4H-SiC, Sc at the Si position (Sc_Si), 4H polytype, charge 0, spin 1/2, on the quasi-cubic site of Si, about Cs symmetry, nucleus: Sc with 4 C at 2.10 to 2.16 Å, part of the defect, 2.16 Å from the atom with the most spin by DD-PBE0 on HSE06 geometries (remark: transition-metal guests' couplings missed their lab check) -> Fermi contact hyperfine coupling of ⁴⁵Sc -3.04 MHz, anisotropic hyperfine constant b of ⁴⁵Sc (A∥ = a + 2b) 29.3 MHz
monoclinic HfO₂ in P2₁/c, Sc–N defect pair (Sc_Hf–N_O), charge +1, spin 1/2, on the O site with 3 Hf at a mean 2.08 Å, about C1 symmetry, nucleus: Sc with 6 O at 2.05 to 2.26 Å and 1 N at 2.13 Å, part of the defect, 2.13 Å from the atom with the most spin by DD-PBE0 on HSE06 geometries (remark: transition-metal guests' couplings missed their lab check) -> Fermi contact hyperfine coupling of ⁴⁵Sc -5.52 MHz, anisotropic hyperfine constant b of ⁴⁵Sc (A∥ = a + 2b) 1.50 MHz
MgO, Sc–Sc defect pair (Sc_Mg–Sc_Mg), charge 0, spin 1, about D2h symmetry, nucleus: Sc with 6 O at 2.17 to 2.25 Å, part of the defect and with the most spin, mean of 2 alike by DD-PBE0 on HSE06 geometries (remark: transition-metal guests' couplings missed their lab check; the orbital term is left out, and may be large) -> Fermi contact hyperfine coupling of ⁴⁵Sc -7.80 MHz, anisotropic hyperfine constant b of ⁴⁵Sc (A∥ = a + 2b) 11.8 MHz
AlN, Sc–Hf defect pair (Sc_Al–Hf_Al), charge -1, spin 1, about Cs symmetry, nucleus: Sc with 4 N at 2.09 to 2.15 Å, part of the defect, 2.79 Å from the atom with the most spin by r2SCAN on HSE06 geometries (remark: transition-metal guests' couplings missed their lab check; the orbital term is left out, and may be large) -> Fermi contact hyperfine coupling of ⁴⁵Sc 29.8 MHz, anisotropic hyperfine constant b of ⁴⁵Sc (A∥ = a + 2b) 8.61 MHz
monoclinic ZrO₂ in P2₁/c, Sc–C defect pair (Sc_Zr–C_O), charge +1, spin 1, on the O site with 3 Zr at a mean 2.09 Å, about C1 symmetry, nucleus: Sc with 6 O at 2.03 to 2.22 Å and 1 C at 2.37 Å, part of the defect, 2.37 Å from the atom with the most spin by HSE06 (remark: transition-metal guests' couplings missed their lab check) -> Fermi contact hyperfine coupling of ⁴⁵Sc -7.52 MHz, anisotropic hyperfine constant b of ⁴⁵Sc (A∥ = a + 2b) 5.71 MHz
HfZrO4 in Pc, Sc on Hf's site, polar orthorhombic phase, Hf and Zr in alternate (001) planes, charge 0, spin 1/2, about C1 symmetry, nucleus: Sc with 7 O at 2.11 to 2.32 Å, part of the defect, 2.16 Å from the atom with the most spin by DD-PBE0 on HSE06 geometries (remark: transition-metal guests' couplings missed their lab check; a lower, rearranged state exists) -> Fermi contact hyperfine coupling of ⁴⁵Sc -14.0 MHz, anisotropic hyperfine constant b of ⁴⁵Sc (A∥ = a + 2b) -0.30 MHz
β-Si3N4 in P63/m, Sc on Si's site, charge 0, spin 1/2, about Cs symmetry, nucleus: Sc with 4 N at 1.97 to 2.06 Å, part of the defect, 2.06 Å from the atom with the most spin by r2SCAN on HSE06 geometries (remark: transition-metal guests' couplings missed their lab check) -> Fermi contact hyperfine coupling of ⁴⁵Sc -18.7 MHz, anisotropic hyperfine constant b of ⁴⁵Sc (A∥ = a + 2b) 2.46 MHz